SevenNet-l3i5+D3(BJ) (machine-learned potential) run on trigonal NaK₂Cl₃ in P-3m1, Ba(K) center, 1 out of 8 finished: substitutional energy = -1.54 eV
r2SCAN run on sinoite (Si₂N₂O), Sb(Si) center, 1 out of 12 (remark: doubtful: it includes the strain energy of another functional's geometry) finished: substitutional energy = 6.49 eV
vdW-DF run on rhombohedral ordered Mg₀.₆Zn₀.₄O in R-3m, Al(Zn) center, 1 out of 14 (remark: doubtful: it includes the strain energy of another functional's geometry) finished: substitutional energy = -1.76 eV
LDA run on tetragonal ordered Ge₀.₈Si₀.₂ in I-4m2, P(Si) center, 1 out of 6 (remark: doubtful: it includes the strain energy of another functional's geometry) finished: substitutional energy = 0.63 eV
PBEsol run on Ga2Al4PAs5 in Cm, Si substituting for As (site 1 of 5), 1 in 15 finished: substitutional energy = 1.84 eV
PBEsol run on rhombohedral Si₃C in R3m, Mg(Si) center (next to 3 C), 1 out of 21 finished: substitutional energy = -1.00 eV
PBE run on tetragonal Zr₃GeO₈ in I-42m, Ta(Zr) center (4-fold site), 1 out of 6 (remark: doubtful) finished: substitutional energy = 3.30 eV
r2SCAN run on Pt2Al3 in P-3m1, In substituting for Al (11-fold site), 1 in 18 finished: substitutional energy = 1.13 eV
PBE run on trigonal Ga₃As₂Sb in P3m1, S(Sb) center (site 2 of 2), 1 out of 6 finished: substitutional energy = -0.57 eV
optB88-vdW run on monoclinic ordered Ge₀.₇Si₀.₃ in Cm, P(Si) center (site 1 of 3), 1 out of 9 (remark: doubtful: it includes the strain energy of another functional's geometry) finished: substitutional energy = 0.51 eV
PBE run on C15 Bi₂K, Sb(Bi) center, 1 out of 16 finished: substitutional energy = 0.05 eV
PBEsol run on rhombohedral NbTi₂Hf₂N₅ in R3m, Ta(Nb) center, 1 out of 4 finished: substitutional energy = 0.14 eV
PET-OMat-S (machine-learned potential) run on orthorhombic SnSi₂Ge₃ in Pmn2₁, B(Si) center (site 1 of 2), 1 out of 8 finished: substitutional energy = 0.81 eV
r²SCAN+D4 run on LaAl6 in P4/nbm, Ba substituting for La, 1 in 4 (remark: doubtful: it includes the strain energy of another functional's geometry) finished: substitutional energy = 1.56 eV
PBEsol run on Ge3Si3N8 in C2, Al substituting for Ge (site 1 of 2), 1 in 6 finished: substitutional energy = -1.22 eV
rev-vdW-DF2 run on trigonal ordered MoSe₀.₂₅Te₁.₇₅ in P3m1, W(Mo) center (site 4 of 4), 1 out of 12 finished: substitutional energy = 0.60 eV
PBE run on monoclinic ordered Mg₀.₇₅Zn₀.₂₅O in C2/m, Cu(Zn) center, 1 out of 4 finished: substitutional energy = 2.12 eV
PBE+D3(BJ) run on tetragonal GaInCu₂Se₄ in I-4, Si(Ga) center, 1 out of 4 (remark: doubtful: it includes the strain energy of another functional's geometry) finished: substitutional energy = 1.68 eV
PET-OMat-S (machine-learned potential) run on trigonal SnSSe in P3m1, Al(Sn) center (next to 6 S), 1 out of 8 (remark: doubtful: it includes the strain energy of another functional's geometry) finished: substitutional energy = -0.63 eV
PET-OMat-S (machine-learned potential) run on orthorhombic WVN₂ in Pmm2, Ti(V) center, 1 out of 8 finished: substitutional energy = -1.12 eV
r2SCAN run on orthorhombic SnFeCu₂S₄ in Fmm2, Sb(Sn) center, 1 out of 4 (remark: doubtful: it includes the strain energy of another functional's geometry) finished: substitutional energy = 1.27 eV
PBEsol run on trigonal ZnCdMg₂Te₄ in P3m1, Al(Cd) center, 1 out of 4 finished: substitutional energy = 0.97 eV
r2SCAN run on zinc-blende CdSe in F-43m, As(Se) center, 1 out of 16 finished: substitutional energy = 2.24 eV
rVV10 run on trigonal Ge₂Sc₂Te₅ in P-3m1, Sn(Sc) center, 1 out of 8 finished: substitutional energy = 2.34 eV